Formula; Space group; Theory; Theoretical band gap [eV]
tetragonal yttrium scandium aluminum nitride (YSc2Al2N5); I4mm; vdW-DF-C09; 0.38
rhombohedral strontium cadmium platinum oxide (Sr3CdPtO6); R-3c; DFT-PBEsol; 1.87